Calculations on InSb2S4Cl [C2/m] with r2SCAN+rVV10 yield a bulk elastic modulus of 35 GPa.
Calculations on In2AuEu [Cmcm] with r2SCAN yield a bulk elastic modulus of 61 GPa.
Calculations on Ir5PdS8 [F-43m] with r2SCAN yield a bulk elastic modulus of 151 GPa.
With r2SCAN, we obtain for MgAl2S4 [I-4] a bulk elastic modulus of 44 GPa.
With r2SCAN, we obtain for Bi2PtPd4 [C2/m] a bulk elastic modulus of 128 GPa.
Calculations on Ir4ScLa2Ge3 [P-4m2] with r2SCAN yield a bulk elastic modulus of 149 GPa.
With r2SCAN+rVV10, we obtain for orthorhombic iodine [Cmce] a bulk elastic modulus of 14 GPa. Experiment gives it a bulk modulus of 8.37 GPa (298 K, isothermal).
With r2SCAN, we obtain for Mn3Al2B2 [Cmmm] a bulk elastic modulus of 119 GPa.
Calculations on La2OTe2 [Ibam] with r2SCAN+rVV10 yield a bulk elastic modulus of 64 GPa.
With r2SCAN+U, we obtain for AlFeMgO4 [P4_122] a bulk elastic modulus of 186 GPa.
Calculations on Pd2YBaP2 [P-3m1] with r2SCAN yield a bulk elastic modulus of 94 GPa.
Calculations on FePSe [P2_1/c] with r2SCAN yield a bulk elastic modulus of 147 GPa.
With r2SCAN, we obtain for Ga2Gd [P6/mmm] a bulk elastic modulus of 80 GPa.
With r2SCAN, we obtain for La4CO3 [Cmmm] a bulk elastic modulus of 123 GPa.
Calculations on Ag2Ca3 [P4/mbm] with r2SCAN yield a bulk elastic modulus of 34 GPa.
Calculations on Al5V2Ge5 [Cmcm] with r2SCAN yield a bulk elastic modulus of 105 GPa.
Calculations on Bi2InLa [P4/mmm] with r2SCAN+rVV10 yield a bulk elastic modulus of 55 GPa.
With r2SCAN, we obtain for Zn11Rh2 [I-43m] a bulk elastic modulus of 119 GPa.
With r2SCAN, we obtain for MgCa8 [I4/mmm] a bulk elastic modulus of 19 GPa.
Calculations on SnV4C2S [P-6m2] with r2SCAN yield a bulk elastic modulus of 163 GPa.
With r2SCAN, we obtain for Nd4Al2O9 [P21/c] a bulk elastic modulus of 128 GPa.
With r2SCAN, we obtain for CaAu2Al [Pnma] a bulk elastic modulus of 79 GPa.
Calculations on Ru5NbTa6 [Immm] with r2SCAN yield a bulk elastic modulus of 256 GPa.
Calculations on Cd(C4H3N2Cl)2(SCN)2 [P-1] with r2SCAN+rVV10 yield a bulk elastic modulus of 13 GPa.
With r2SCAN, we obtain for Pt2Ba5O9 [P321] a bulk elastic modulus of 85 GPa.
With r2SCAN, we obtain for Ni3Si4 [R-3m] a bulk elastic modulus of 175 GPa.
With r2SCAN, we obtain for RhAl2La3O9 [P-3m1] a bulk elastic modulus of 207 GPa.
With r2SCAN, we obtain for VNaCs2O4 [P2_1/m] a bulk elastic modulus of 36 GPa.
With r2SCAN, we obtain for Zr6Co16Ge7 [Fm-3m] a bulk elastic modulus of 175 GPa.
With r2SCAN+rVV10, we obtain for MgHg3Te4 [P-43m] a bulk elastic modulus of 42 GPa.
With r2SCAN, we obtain for Y2PSe [R-3m] a bulk elastic modulus of 86 GPa.
With r2SCAN, we obtain for Al4Ca3Si2 [P-62m] a bulk elastic modulus of 63 GPa.